Computed values

With PET-OMat-S+D3(BJ) (machine-learned potential), we obtain for CaAgSeI [R-3m] (keeping the CaAgTeI lattice) (remark: without LO-TO splitting) a highest phonon wavenumber at q = 0 (without LO–TO splitting) of 213 cm⁻¹.
With r²SCAN+D3(BJ), we obtain for InGa3Te3Se [P3m1] (+0.75% biaxial strain in the (0001) plane) a calculated lowest direct bandgap of 0.821 eV.
Calculations on FeGe2 [I4/mcm] (+2.4% biaxial strain in the (110) plane) with r2SCAN yield a total magnetic moment per atom of 0.61 Bohr magnetons per atom.
With r2SCAN, we obtain for Cs2K2OAt2 [I4/mmm] a crystallographic density D_x of 4.362 g/cc, a mean nearest-neighbour (NN) spacing of 3.061 angstrom, a lattice constant a of 5.580 angstrom, a c of 19.07 angstrom and a mean K–neighbor distance (2 nearest neighbors) of 2.790 angstrom.